Simulation summary

Calculations on the F_O defect in orthorhombic Na2PdO2 in Immm, orthorhombic with HSE06 yield a transition level above valence band (+1/0) of 1.66 eV, a transition level below conduction band (+1/0) of 1.45 eV, a transition level above valence band (0/-1) of 2.31 eV and a transition level below conduction band (0/-1) of 0.80 eV.

With HSE06, we obtain for a random mixed crystal of Mg0.25Cd0.75GeAs2 in I-42d, tetragonal a calculated band gap of 0.78 eV.

Calculations on trigonal CuNb4C2S4 in P3m1, trigonal with r²SCAN+rVV10 yield an exfoliation energy of 25.9 meV/Å², an exfoliation energy of 22 meV/atom, an exfoliation energy from a better stacking of 26.2 meV/Å², a layer states at Fermi level of 0.29 per eV per atom and a layer step in vacuum level of 0.01 eV.

With r²SCAN+rVV10, we obtain for a (0001)-oriented rhombohedral Sb3Se4 surface in R-3m, rhombohedral (terminated by Se over Sb) a cleavage energy of 20.2 meV/Å² and a tensile surface stress averaged over directions of 0.3 N/m.

Calculations on a (10-11)-oriented hexagonal molybdenum mononitride surface in P6_3/mmc, hexagonal (terminated by Mo over Mo and N and, on the other side, terminated by Mo over N, N, Mo and N) with r2SCAN yield a mean surface energy of 2.16 J/m² and a mean tensile surface stress averaged over directions of 4.6 N/m.

With r²SCAN+U, we obtain for the (110) surface of ZnCr2O4 in Fd-3m (ending in half a plane of O over half a plane of Cr, half a plane of O and ZnCrO2) an outer atoms move out from slab middle (O) of -0.01 Å.

Calculations on the (010) surface of Ag3O4 in P21/c (ending in O over Ag and O) with r2SCAN yield a work function of 6.52 eV.

With r²SCAN+rVV10, we obtain for a (0 0 1)-oriented monoclinic Ag2CdSiTe2Se2 surface in C2, monoclinic (terminated by half a layer of Cd over Te) a surface energy of 0.47 J/m².

With r²SCAN+U, we obtain for the (1 0 0) surface of pyroxmangite (manganese metasilicate) (terminated by O (out of MnO3) over Mn (out of MnO), O (out of MnO), MnO2 (out of MnO3) and Si, from the bulk band edges) an electron affinity of 2.92 eV.

With DD-RSH-CAM, we obtain for interstitial H in Y4N2S3 in Pnnm (remark: further charges may be stable) a transition level above valence band (+1/-1) of 2.26 eV and a transition level below conduction band (+1/-1) of 0.28 eV.

Calculations on a random alloy of Ge0.756Mg0.244Te in R3m with r²SCAN+rVV10 yield a formation energy of -0.25 eV per atom.

With r²SCAN+rVV10 with HSE06 band edges, we obtain for the N_S defect in monoclinic Ag2CdSnS4 in Pc, monoclinic (Wyck. 2a, frac. coords. 0.86 0.18 0.5) a transition level above valence band (0/-1) of 0.86 eV and a transition level below conduction band (0/-1) of 0.72 eV.

With r2SCAN, we obtain for a (1 0 -1)-oriented α-copper iodate surface (terminated by O (out of IO) over O, I (out of IO) and IO, from the bulk band edges) an ionization potential of 6.75 eV.

Calculations on triclinic KAg2MnBr8 in P-1, triclinic with r²SCAN+U+rVV10 yield a volume of 29.8 Å³ per atom.

With r2SCAN, we obtain for the (010) surface of YbCuGa3 in C2/m (ending in YbCuGa3 over YbCuGa3) a tensile surface stress averaged over directions of 1.8 N/m.

Calculations on a (1 0 1)-oriented tetragonal diiron arsenide surface in P4/nmm, tetragonal (terminated by Fe over Fe and As) with r2SCAN yield an outer atoms move out from slab middle (Fe) of -1.94 Å.

Calculations on the (11-2) surface of CaWF5 in C2/c (ending in 2 F over F, from the bulk band edges) with HSE06 yield an electron affinity of 2.14 eV.

With HSE06, we obtain for the Ca_Hf–C_O center in monoclinic hafnium dioxide in P2_1/c, monoclinic a binding energy (positive if they attract) (Fermi level at mid-gap) of 2.34 eV and a binding energy (positive if they attract) (Fermi level at the conduction band's bottom) of -1.66 eV.

With r2SCAN, we obtain for a (10-11)-oriented hexagonal Sr3(BO3)P surface in P6_3/mmc, hexagonal (terminated by half a layer of P over Sr) a filled surface states above valence top of 0.54 eV, an empty surface states below conduction bottom of 1.25 eV and a tensile surface stress averaged over directions of 1.2 N/m.

Calculations on the Mn_Zn defect in alpha-zinc pyrovanadate in C2/c, monoclinic with r²SCAN with HSE06 band edges (remark: Its formation energy is below zero at every Fermi level, so either the crystal takes up this defect in bulk, or a competing phase that would limit it isn't listed) yield a unpaired electrons (charge +2) of 3, a unpaired electrons (charge +1) of 4 and a unpaired electrons (charge 0) of 5.

Calculations on the (100) surface of Mg3CdO4 in Pmn21 (ending in O over 2 Mg, from the bulk band edges) with r2SCAN yield an ionization potential of 6.22 eV.

With r2SCAN, we obtain for a (1 0 0)-oriented monoclinic Sr2PtIrO6 surface in C2/m, monoclinic (terminated by Sr over O, from the bulk band edges) (remark: The ionisation energy lies outside the usual range, so it may be wrong) an ionization potential of 1.09 eV.

Calculations on the F_O defect in mullite-type Bi2Al4O9 (at (0.14, 0.07, 0), Wyckoff 4g, synthesis conditions most conducive to this defect) with r²SCAN with HSE06 band edges (remark: further charges may be stable) yield a formation energy with Fermi level in mid gap of 0.15 eV.

Calculations on the N_Se defect in rhombohedral Zn3In2Se6 in R3, rhombohedral (3a site (0, 0, 0.3), most favorable growth conditions for the defect) with r²SCAN+rVV10 with HSE06 band edges (remark: further charges may be stable) yield a formation energy with Fermi level in mid gap of 2.54 eV.

Calculations on Na vacancy in NaY(PO4)F in C2/m with HSE06 (remark: further charges may be stable) yield a transition level above valence band (0/-1) of 0.67 eV and a transition level below conduction band (0/-1) of 6.85 eV.

Calculations on the F_O defect in triclinic C15H15NO8 in P-1, triclinic (2i position, fractional coordinates 0.05, 0.11, 0.1) with HSE06 yield a transition level above valence band (+1/0) of 1.36 eV and a transition level below conduction band (+1/0) of 1.91 eV.

Calculations on the (100) surface of C2H20CuLi2N6O22P6 in P-1 (ending in H2O over O) with r²SCAN+rVV10 yield a moment within spheres of topmost atoms (Cu) of 0.75 μB.

Calculations on a (11-20)-oriented rhombohedral Sr3NiPtO6 surface in R-3c, rhombohedral (terminated by 2 Sr over 2 O) with r²SCAN+U yield an outer atoms move out from slab middle (Sr) of -0.18 Å.

With r²SCAN with HSE06 band edges, we obtain for the Vac_Ba defect in orthorhombic barium indate in Ima2, orthorhombic (remark: further charges may be stable) an emission width at 300 K (electron capture at charge -1) of 0.54 eV.

Calculations on Rh vacancy in Ti2Rh2SbAs in Pm (site 1a at 0.24 0 1.0) with HSE06 yield a transition level above valence band (+1/0) of 0.74 eV, a transition level below conduction band (+1/0) of 0.75 eV, a transition level above valence band (0/-1) of 0.75 eV, a transition level below conduction band (0/-1) of 0.74 eV, a transition level above valence band (-1/-2) of 1.07 eV and a transition level below conduction band (-1/-2) of 0.42 eV.

Calculations on a (1 0 1)-oriented tetragonal TbAu2Si2 surface in I4/mmm, tetragonal (terminated by half a layer of Tb over Au) with r2SCAN yield a surface energy of 1.14 J/m².

Calculations on a (0 1 0)-oriented orthorhombic Pb3ZrTi2O9 surface in Pmm2, orthorhombic (terminated by ZrO2 over PbO, from the bulk band edges) with r2SCAN yield an ionization potential of 5.20 eV.